DFT results

[HSE] barium digermanate (Cmce): calculated least direct gap = 3.91 eV, calculated band gap with spin-orbit coupling = 3.91 eV
[r²SCAN] CaFe2O4-type strontium indate: density = 6.81 g/cm³, energy above competing phases = -65 meV/atom, cohesive energy = 4.79 eV/atom
[r²SCAN] Co₈FeHf₃ (R3m): formation energy = -0.22 eV per atom
[r²SCAN] ordered Mg₂In₀.₁₂₅Ga₀.₈₇₅PN₄ (021) (Cm) (remark: may be polar): surface energy = 2.20 J/m²